cubic TaNi<sub>4</sub>Cu (F-43m) by r²SCAN => density of states within about 0.4 eV of the Fermi level 0.678 states/eV per atom
Ge<sub>6</sub>SnSe<sub>8</sub>, point defect V<sub>Se</sub><sup>0</sup> (next to 2 Ge and 1 Sn) in a sheet, 30-atom cell by HISS => calculated widest gap near the Fermi level 1.450 eV, calculated gap between filled and empty levels 1.450 eV
NiSnO3 (R-3), (0001) surface, 9.2 Å film by SOGGA => ionization potential 5.05 eV
rhombohedral Ca<sub>2</sub>AuO<sub>2</sub>Br (R-3m) by HSE06 => calculated smallest direct gap 4.067 eV